Computed values

Calculations on Y2Ni2Pt in Immm with DFT (r2SCAN) yield a mean Bader charge on yttrium atoms of 1.62 e, a mean Bader charge on nickel atoms of -0.79 e and a mean Bader charge on platinum atoms of -1.67 e.

Calculations on Zr4Co3Ge in Pm with DFT (r2SCAN) yield a mean Bader charge on zirconium atoms of 1.38 e, a mean Bader charge on cobalt atoms of -1.36 e and a mean Bader charge on germanium atoms of -1.46 e.

With DFT (r2SCAN), we obtain for Nb5Se2S2 in C2/m a mean Bader charge on niobium atoms of 0.91 e, a mean Bader charge on selenium atoms of -1.03 e and a mean Bader charge on sulfur atoms of -1.25 e.

With DFT (r2SCAN), we obtain for Y4NiAg in F-43m a mean Bader charge on yttrium atoms of 1.13 e, a mean Bader charge on nickel atoms of -2.48 e and a mean Bader charge on silver atoms of -1.64 e.

With DFT (r2SCAN), we obtain for Sc3Cu4Si4 in Immm a mean Bader charge on scandium atoms of 1.61 e, a mean Bader charge on copper atoms of -0.62 e and a mean Bader charge on silicon atoms of -0.59 e.

With DFT (r2SCAN), we obtain for Y5Ni2Al in I4/mcm a mean Bader charge on yttrium atoms of 1.29 e, a mean Bader charge on nickel atoms of -1.99 e and a mean Bader charge on aluminum atoms of -2.41 e.

With DFT (r2SCAN), we obtain for NiCu4Al5 in C2/m a mean Bader charge on nickel atoms of -1.91 e, a mean Bader charge on copper atoms of -1.45 e and a mean Bader charge on aluminum atoms of 1.54 e.

Calculations on ordered AgIn0.5Ga1.5 in R-3m with DFT (r2SCAN) yield a mean Bader charge on silver atoms of -0.13 e, a mean Bader charge on indium atoms of 0.24 e and a mean Bader charge on gallium atoms of 0.00 e.

With DFT (r2SCAN), we obtain for Ni6Ge2Sb in P-62m a mean Bader charge on nickel atoms of -0.05 e, a mean Bader charge on germanium atoms of 0.07 e and a mean Bader charge on antimony atoms of 0.16 e.

Calculations on YAm5N6 in C2/m with DFT (r2SCAN) yield a mean Bader charge on yttrium atoms of 1.94 e, a mean Bader charge on americium atoms of 1.64 e and a mean Bader charge on nitrogen atoms of -1.69 e.

With DFT (r2SCAN), we obtain for Ra2Y(BO3)2Cl in P21/m a mean Bader charge on radium atoms of 1.66 e, a mean Bader charge on yttrium atoms of 2.31 e, a mean Bader charge on boron atoms of 2.39 e, a mean Bader charge on oxygen atoms of -1.60 e and a mean Bader charge on chlorine atoms of -0.84 e.

Calculations on Pt5Ag2Zn in I4/mmm with DFT (r2SCAN) yield a mean Bader charge on platinum atoms of -0.25 e, a mean Bader charge on silver atoms of 0.23 e and a mean Bader charge on zinc atoms of 0.81 e.

Calculations on YScRuPd in F-43m with DFT (r2SCAN) yield a mean Bader charge on yttrium atoms of 1.58 e, a mean Bader charge on scandium atoms of 1.54 e, a mean Bader charge on ruthenium atoms of -1.68 e and a mean Bader charge on palladium atoms of -1.43 e.

With r2SCAN+rVV10, we obtain for C12H11CdN5O6 in P-1 a mean Bader charge on cadmium atoms of 1.36 e, a mean Bader charge on carbon atoms of 0.26 e, a mean Bader charge on oxygen atoms of -0.57 e, a mean Bader charge on nitrogen atoms of -0.46 e and a mean Bader charge on hydrogen atoms of 0.12 e.

Calculations on Sc8P4Se3 in C2/m with DFT (r2SCAN) yield a mean Bader charge on scandium atoms of 1.54 e, a mean Bader charge on phosphorus atoms of -1.94 e and a mean Bader charge on selenium atoms of -1.53 e.

Calculations on Ag4RhF7 in F-43m with DFT (r2SCAN) yield a mean Bader charge on silver atoms of 0.77 e, a mean Bader charge on rhodium atoms of 1.69 e and a mean Bader charge on fluorine atoms of -0.68 e.

Calculations on RbSnCl2F in P21/m with r2SCAN+rVV10 yield a mean Bader charge on rubidium atoms of 0.88 e, a mean Bader charge on tin atoms of 1.37 e, a mean Bader charge on chlorine atoms of -0.73 e and a mean Bader charge on fluorine atoms of -0.80 e.

Calculations on Mn2FeSi in Pmmm with DFT (r2SCAN) yield a mean Bader charge on manganese atoms of 0.32 e, a mean Bader charge on iron atoms of -0.08 e and a mean Bader charge on silicon atoms of -0.56 e.

With DFT (r2SCAN), we obtain for Mg3Pd2Ga4 in C2/m a mean Bader charge on magnesium atoms of 1.60 e, a mean Bader charge on palladium atoms of -1.52 e and a mean Bader charge on gallium atoms of -0.44 e.

With r2SCAN+rVV10, we obtain for MgSnTe2 in R-3m a mean Bader charge on magnesium atoms of 1.62 e, a mean Bader charge on tin atoms of 0.76 e and a mean Bader charge on tellurium atoms of -1.19 e.

Calculations on Tl3MgCl5 in I4/mcm with r2SCAN+rVV10 yield a mean Bader charge on thallium atoms of 0.76 e, a mean Bader charge on magnesium atoms of 1.71 e and a mean Bader charge on chlorine atoms of -0.80 e.

With DFT (r2SCAN), we obtain for YbGaGe in P63/mmc a mean Bader charge on ytterbium atoms of 1.37 e, a mean Bader charge on gallium atoms of -0.31 e and a mean Bader charge on germanium atoms of -1.06 e.

With DFT (r2SCAN), we obtain for Nb6CrRu in I4/mmm a mean Bader charge on niobium atoms of 0.28 e, a mean Bader charge on chromium atoms of -0.18 e and a mean Bader charge on ruthenium atoms of -1.48 e.

Calculations on Li3AlF6 in C2/c with DFT (r2SCAN) yield a mean Bader charge on lithium atoms of 0.92 e, a mean Bader charge on aluminum atoms of 2.64 e and a mean Bader charge on fluorine atoms of -0.90 e.

With DFT (r2SCAN), we obtain for C14 TiMn2 a mean Bader charge on titanium atoms of 1.19 e and a mean Bader charge on manganese atoms of -0.59 e.

Calculations on Sr2GaSnTe5 in Cmc21 with r2SCAN+rVV10 yield a mean Bader charge on strontium atoms of 1.48 e, a mean Bader charge on gallium atoms of 0.67 e, a mean Bader charge on tin atoms of 0.78 e and a mean Bader charge on tellurium atoms of -0.88 e.

Calculations on ordered Ba1.5Sr0.5YSbO6 in R3 with DFT (r2SCAN) yield a mean Bader charge on barium atoms of 1.58 e, a mean Bader charge on strontium atoms of 1.64 e, a mean Bader charge on yttrium atoms of 2.22 e, a mean Bader charge on antimony atoms of 3.05 e and a mean Bader charge on oxygen atoms of -1.41 e.

Calculations on V6CrFe5 in Immm with DFT (r2SCAN) yield a mean Bader charge on vanadium atoms of 0.74 e, a mean Bader charge on chromium atoms of -0.35 e and a mean Bader charge on iron atoms of -0.81 e.

Calculations on B20 FeGe in P213 with DFT (r2SCAN) yield a mean Bader charge on iron atoms of 0.21 e and a mean Bader charge on germanium atoms of -0.21 e.

With r2SCAN+rVV10, we obtain for C13H11N3O3 in Pc a mean Bader charge on carbon atoms of 0.15 e, a mean Bader charge on hydrogen atoms of 0.17 e, a mean Bader charge on oxygen atoms of -0.76 e and a mean Bader charge on nitrogen atoms of -0.48 e.

With DFT (r2SCAN), we obtain for RbNaSiF6 in P312 a mean Bader charge on rubidium atoms of 0.94 e, a mean Bader charge on sodium atoms of 0.91 e, a mean Bader charge on silicon atoms of 3.41 e and a mean Bader charge on fluorine atoms of -0.88 e.

Calculations on Cs3PuS3 in P-1 with r2SCAN+rVV10 yield a mean Bader charge on cesium atoms of 0.79 e, a mean Bader charge on plutonium atoms of 1.66 e and a mean Bader charge on sulfur atoms of -1.34 e.